DFT results

zinc-blende gallium phosphide, (110) face, 13.5 Å film by HSE06@PBE → valence band maximum below the vacuum level 5.7 eV [measured: ionisation energy 5.98 eV (single crystal, (110) face, 1x1 surface)]
TiPdSi2 [Pmn2_1, #31], (100) face, 7.8 Å film by PW91 → D(E) averaged from about 0.2 eV below to about 0.2 eV above EF 0.530 states/eV per atom